Computed values

r2SCAN gives TiCr₅Ga₂ in P4̄m2 a shear modulus μ of 74.8 GPa, a Young modulus of 178 GPa, a Poisson coefficient of 0.19, a density of 6.44 g cm⁻³, a bulk modulus −V(∂P/∂V) of 96.0 GPa and a universal elastic anisotropy index of 0.04.

r2SCAN predicts that SrCoZnGa₂ in P4/mmm has a calculated bandgap energy of 0.00 eV.